Computed values

Task: estimate the r2SCAN result for monoclinic AgAlSn (space group P21/m, No. 11).
Answer: closest Ag–Al contact distance 2.71 Å and nearest-neighbour spacing d(Sn–Sn) 3.02 Å

Q: What does r2SCAN give for Li2AuSb (space group F-43m)?
A: The closest Li–Au contact distance is 2.84 Å, the nearest-neighbour spacing d(Li–Li) is 2.84 Å and the closest Li–Sb contact distance is 2.84 Å.

Q: What does r2SCAN give for tetragonal TmNi2Ge2 (space group I4/mmm, No. 139)?
A: The closest Ni–Ge contact distance is 2.32 Å and the closest Tm–Ge contact distance is 3.09 Å.

Q: What does r2SCAN give for CoIrGa2 (space group P4/mmm)?
A: The closest Co–Ga contact distance is 2.57 Å and the closest Ir–Ga contact distance is 2.57 Å.

Q: What does r2SCAN give for tetragonal SrCd4O5 (space group I4/m, No. 87)?
A: The closest Cd–O contact distance is 2.27 Å and the closest Sr–O contact distance is 2.43 Å.

Q: What does r2SCAN give for Sm5DyN6 (space group C2/m)?
A: The closest Dy–N contact distance is 2.48 Å and the closest Sm–N contact distance is 2.50 Å.

Q: What does r2SCAN give for monoclinic LaYIr (space group C2/m, No. 12)?
A: The closest La–Ir contact distance is 2.64 Å and the closest Y–Ir contact distance is 2.85 Å.

Task: estimate the r2SCAN result for monoclinic Ba2CoNi4Ge4 (space group C2/m, No. 12).
Answer: closest Ni–Ge contact distance 2.29 Å, closest Co–Ni contact distance 2.46 Å and closest Ba–Ge contact distance 3.39 Å

Task: estimate the r²SCAN+rVV10 result for La6Sb5P (space group C2/m).
Answer: closest La–P contact distance 3.11 Å and closest La–Sb contact distance 3.22 Å

Task: estimate the r2SCAN result for PtAg2Au4 (space group C2/m).
Answer: closest Pt–Au contact distance 2.75 Å and nearest-neighbour spacing d(Ag–Ag) 2.81 Å

Q: What does r²SCAN+rVV10 give for monoclinic Y6AlSe3 (space group P21/m, No. 11)?
A: The closest Y–Se contact distance is 2.78 Å and the closest Y–Al contact distance is 3.07 Å.

Task: estimate the r2SCAN result for monoclinic La3Ag4Zn2 (space group C2/m, No. 12).
Answer: closest Ag–Zn contact distance 2.67 Å, closest La–Zn contact distance 3.26 Å and closest La–Ag contact distance 3.27 Å

Q: What does r2SCAN give for monoclinic K2BaPbF6 (space group P21/c, No. 14)?
A: The closest Pb–F contact distance is 2.43 Å, the closest Ba–F contact distance is 2.55 Å and the closest K–F contact distance is 2.64 Å.

Q: What does r2SCAN give for HfMn4Sn (space group F-43m)?
A: The nearest-neighbour spacing d(Mn–Mn) is 2.55 Å, the closest Hf–Mn contact distance is 3.00 Å and the closest Mn–Sn contact distance is 3.00 Å.

Task: estimate the r2SCAN result for cubic Y4GeAs3 (space group Pm-3m, No. 221).
Answer: closest Y–As contact distance 2.92 Å and closest Y–Ge contact distance 2.92 Å

Task: estimate the r2SCAN result for orthorhombic FrAmNb2O7 (space group Pmc21, No. 26).
Answer: closest Nb–O contact distance 1.76 Å, closest Am–O contact distance 2.32 Å and closest Fr–O contact distance 3.06 Å

Q: What does r²SCAN+rVV10 give for monoclinic Na2Pb3NpS6 (space group C2/m, No. 12)?
A: The closest Np–S contact distance is 2.69 Å, the closest Na–S contact distance is 2.87 Å and the closest Pb–S contact distance is 2.87 Å.

Q: What does r2SCAN give for Sr2Pt3In4 (space group P-62m)?
A: The closest Pt–In contact distance is 2.67 Å and the closest Sr–Pt contact distance is 2.94 Å.

Task: estimate the r2SCAN result for rhombohedral Ta2Cr3Fe (space group R-3m, No. 166).
Answer: nearest-neighbour spacing d(Cr–Cr) 2.40 Å, closest Cr–Fe contact distance 2.47 Å and closest Ta–Fe contact distance 2.82 Å

Q: What does r2SCAN give for hexagonal Fe6AlGe (space group P-6m2, No. 187)?
A: The nearest-neighbour spacing d(Fe–Fe) is 2.48 Å, the closest Fe–Al contact distance is 2.58 Å and the closest Fe–Ge contact distance is 2.58 Å.

Q: What does r2SCAN give for La4Ir4Ge3 (space group C2/c)?
A: The closest Ir–Ge contact distance is 2.48 Å and the closest La–Ir contact distance is 2.88 Å.

Q: What does r²SCAN+rVV10 give for triclinic C20H13BrClN3O (space group P-1, No. 2)?
A: The closest C–H contact distance is 1.08 Å, the closest C–O contact distance is 1.22 Å, the closest C–N contact distance is 1.31 Å, the nearest-neighbour spacing d(C–C) is 1.38 Å, the closest C–Cl contact distance is 1.75 Å and the closest C–Br contact distance is 1.90 Å.

Task: estimate the r²SCAN+rVV10 result for PtBi3Te (space group P21/m).
Answer: closest Pt–Bi contact distance 2.74 Å and closest Bi–Te contact distance 3.03 Å

Task: estimate the r2SCAN result for orthorhombic PuPt2GeH (space group Cmcm, No. 63).
Answer: closest Pt–H contact distance 1.77 Å, closest Pt–Ge contact distance 2.52 Å and closest Pu–H contact distance 2.77 Å

Task: estimate the r²SCAN+rVV10 result for monoclinic BiGaV2S6 (space group P21/m, No. 11).
Answer: closest Ga–S contact distance 2.24 Å, closest V–S contact distance 2.29 Å and closest Bi–S contact distance 2.60 Å

Q: What does r2SCAN give for monoclinic TiAu9 (space group C2/m, No. 12)?
A: The nearest-neighbour spacing d(Au–Au) is 2.83 Å and the closest Ti–Au contact distance is 2.86 Å.

Q: What does r2SCAN give for hexagonal Gd3Pt2In3 (space group P-62m, No. 189)?
A: The closest Gd–Pt contact distance is 2.96 Å and the closest Pt–In contact distance is 3.04 Å.

Task: estimate the r2SCAN result for hexagonal CaRh6Sb3As (space group P-6m2, No. 187).
Answer: closest Rh–As contact distance 2.54 Å, closest Rh–Sb contact distance 2.58 Å and closest Ca–Sb contact distance 3.14 Å

Q: What does r2SCAN give for ZrTi2Ir3 (space group P4/mmm)?
A: The closest Ti–Ir contact distance is 2.61 Å and the closest Zr–Ir contact distance is 2.95 Å.

Q: What does r2SCAN give for orthorhombic TiVW (space group Imma, No. 74)?
A: The nearest-neighbour spacing d(V–V) is 2.54 Å, the closest V–W contact distance is 2.56 Å and the closest Ti–W contact distance is 2.99 Å.

Q: What does r²SCAN+rVV10 give for monoclinic Cs2KYCl6 (space group P21/c, No. 14)?
A: The closest Y–Cl contact distance is 2.63 Å, the closest K–Cl contact distance is 2.99 Å and the closest Cs–Cl contact distance is 3.48 Å.

Task: estimate the r2SCAN result for monoclinic TaO2F (space group Cc, No. 9).
Answer: closest Ta–O contact distance 1.87 Å and closest Ta–F contact distance 2.09 Å